We ran r2SCAN+rVV10 on rescaled rev-vdW-DF2 geometries on out-diffusion of sulfur at the (10-10) face of ruthenium (1.4 S atoms/nm², from its most stable site 2.15 to 4.3 Å deep to that on the surface) (remark: not checked against measurements; metastable, as a structure with a displaced host atom lies lower; the saddle leads to a state with a displaced host atom; not the effective barrier, as the route passes a lower minimum that would trap the atom) and found that its ETS − EIS without zero-point energy is 0.11 eV.